Q: What does DFT-r2SCAN give for Pd3Zn10 (space group I-42m)?
A: The shear modulus G is 50 GPa and the E-modulus is 132 GPa.

Q: What does DFT-r2SCAN give for MoO₃ (molybdenum(VI) oxide) (space group P2₁2₁2₁, #19)?
A: The shear modulus G is 33 GPa and the E-modulus is 85 GPa.

Task: estimate the r2SCAN+rVV10 result for CsB₂C₄N (space group C2/c, #15).
Answer: shear modulus G 57 GPa and E-modulus 145 GPa

Q: What does DFT-r2SCAN give for NiPt₃Zn₄ (space group Cmmm, #65)?
A: The shear modulus G is 69 GPa and the E-modulus is 185 GPa.

Q: What does DFT-r2SCAN give for Ni9Al6Si10 (space group Imm2)?
A: The shear modulus G is 88 GPa and the E-modulus is 224 GPa.

Task: estimate the r2SCAN+rVV10 result for Li4CuGa2SbS8 (space group P-42m).
Answer: shear modulus G 22 GPa and E-modulus 58 GPa

Q: What does r2SCAN+rVV10 give for K₂SrNi₄Ge₄ (space group I4/mmm, #139)?
A: The shear modulus G is 17 GPa and the E-modulus is 39 GPa.

Task: estimate the r2SCAN+rVV10 result for BaInCl (space group R3̄m, #166).
Answer: shear modulus G 17 GPa and E-modulus 45 GPa

Task: estimate the DFT-r2SCAN result for TiNb₂Co₂NiSi₃ (space group P2₁/c, #14).
Answer: shear modulus G 131 GPa and E-modulus 327 GPa

Task: estimate the r2SCAN+rVV10 result for inverse perovskite Ba₃PbO (space group Pm3̄m, #221).
Answer: shear modulus G 29 GPa and E-modulus 69 GPa

Task: estimate the DFT-r2SCAN result for CuNi₂S₄ (space group Fd3̄m, #227).
Answer: shear modulus G 42 GPa and E-modulus 111 GPa

Q: What does DFT-r2SCAN give for Y₃Si₆N₁₁ (space group P4bm, #100)?
A: The shear modulus G is 102 GPa and the E-modulus is 251 GPa.

Task: estimate the r2SCAN+rVV10 result for Bi₂O₂S (bismuth oxysulfide) (space group Pnnm, #58).
Answer: shear modulus G 26 GPa and E-modulus 69 GPa

Q: What does DFT-r2SCAN give for V₂W (space group Cmme, #67)?
A: The shear modulus G is 68 GPa and the E-modulus is 187 GPa.

Task: estimate the r2SCAN+rVV10 result for Ag2Te2Se (space group R-3m).
Answer: shear modulus G 7 GPa and E-modulus 20 GPa

Q: What does DFT-r2SCAN give for La₂CuNbO₆ (space group P2₁/c, #14)?
A: The shear modulus G is 41 GPa and the E-modulus is 107 GPa.

Task: estimate the r2SCAN+rVV10 result for AuTlSb (space group Pna2₁, #33).
Answer: shear modulus G 18 GPa and E-modulus 50 GPa

Task: estimate the r2SCAN+rVV10 result for Pb₃Er₈Bi₅Te₂₄ (space group Cm, #8).
Answer: shear modulus G 15 GPa and E-modulus 38 GPa

Q: What does DFT-r2SCAN give for Hf2Cd3In2Sn (space group Pmmm)?
A: The shear modulus G is 40 GPa and the E-modulus is 105 GPa.

Q: What does DFT-r2SCAN give for W16Mo15Ru (space group Immm)?
A: The shear modulus G is 141 GPa and the E-modulus is 365 GPa.

Q: What does DFT-r2SCAN give for LaBiO4 (space group C2/c)?
A: The shear modulus G is 60 GPa and the E-modulus is 155 GPa.

Task: estimate the DFT-r2SCAN result for Mg₄ZrN₄ (space group P1̄, #2).
Answer: shear modulus G 57 GPa and E-modulus 146 GPa

Q: What does r2SCAN+rVV10 give for YSbO₃ (space group R3̄, #148)?
A: The shear modulus G is 23 GPa and the E-modulus is 56 GPa.

Q: What does DFT-r2SCAN give for Mn₁₅FeV₄N₂₀ (space group P4/m, #83)?
A: The shear modulus G is 133 GPa and the E-modulus is 331 GPa.

Task: estimate the r2SCAN+D4 result for La₂O₂(CO₃) (lanthanum dioxycarbonate) (space group C2/c, #15).
Answer: shear modulus G 50 GPa and E-modulus 131 GPa

Task: estimate the DFT-r2SCAN result for orthorhombic vanadium(V) oxide (space group Pmmn, #59).
Answer: shear modulus G 35 GPa and E-modulus 88 GPa

Task: estimate the DFT-PBEsol result for LiTa₂Ru₃ (space group P4/mmm, #123).
Answer: shear modulus G 95 GPa and E-modulus 247 GPa

Task: estimate the r2SCAN+rVV10 result for Sr₂Sb₂O₇ (strontium pyroantimonate) (space group Fd3̄m, #227).
Answer: shear modulus G 94 GPa and E-modulus 234 GPa

Q: What does DFT-r2SCAN give for HfPd4PtAu4 (space group Cmmm)?
A: The shear modulus G is 53 GPa and the E-modulus is 145 GPa.

Task: estimate the DFT-PBEsol result for 211 MAX phase Zr₂AlC.
Answer: shear modulus G 96 GPa and E-modulus 233 GPa

Task: estimate the DFT-r2SCAN result for Hf₃BN₂ (space group Immm, #71).
Answer: shear modulus G 181 GPa and E-modulus 434 GPa

Q: What does DFT-r2SCAN give for CsScZr₂N₄ (space group R3̄m, #166)?
A: The shear modulus G is 84 GPa and the E-modulus is 212 GPa.